{"formula": "a free-standing (001) film of 6 cation layers cut from monoclinic (P21/c) ZrO2", "case": "2×1 cell, bare, doped with 1 Zn for Zr and 1 O vacancy per 54 Å² cell, dopants in the middle layers", "xc": "LDA on r²SCAN+rVV10 geometries", "remark": "not checked against measurements; the doped film is only metastable", "energy of solution with wurtzite ZnO as reactant and monoclinic ZrO2 as product [eV per Zn]": 1.588, "size of the change in the vacuum-level discontinuity caused by doping [eV]": 0.20}
{"formula": "a free-standing (-111) film of 6 cation layers cut from monoclinic (P21/c) Hf0.5Zr0.5O2", "case": "Hf and Zr in alternate planes, bare, doped with 1 Zn for Hf and 1 O vacancy per 44 Å² cell, dopants in the outermost cation layer", "xc": "one-shot HSE06 on r²SCAN+rVV10 orbitals and geometries", "remark": "not checked against measurements", "energy of solution with wurtzite ZnO as reactant and monoclinic HfO2 as product [eV per Zn]": 0.308}